Calculated properties

Q: What does DFT (PBEsol) give for CuRh2Al4 (Cmmm)?
A: The room-temperature resistivity is 32.6 μΩ-cm.